| Formula | Space group | Theory | Polycrystalline longitudinal sound velocity [km s⁻¹] | Polycrystalline transverse sound velocity [km s⁻¹] | Elastic Debye temperature θ_D [K] |
|---|---|---|---|---|---|
| Hf2ZnAl | P4/mmm | PBEsol | 4.245 | 2.257 | 287.9 |